First-principles data

compound, theory, remark, segregation energy relative to the most stable site in bulk Cu (negative = favourable) [eV]
Ti diffusion along the Σ3(112)[1-10] symmetric tilt GB in fcc Cu, RPBE, the same calculation in r2SCAN missed its lab check, -0.16